Computed values

With harmonic transition-state theory on optB88-vdW//rev-vdW-DF2, we obtain for the dissociation of adsorbed C2 into 2 C adatoms on Si-terminated NbSi$_2$(10$\bar{1}$2) (remark: the same calculation in rev-vdW-DF2 missed its lab check on barriers; the saddle has no imaginary mode on a rigid slab) a log10 of the forward rate constant in s⁻¹ at 200 °C of -1.0, a log10 of the forward rate constant in s⁻¹ at 300 °C of 1.4, a log10 of the forward rate constant in s⁻¹ at 400 °C of 3.1 and a 300 °C reverse rate constant per site at unit coverages, log10(k/s⁻¹) of 3.1.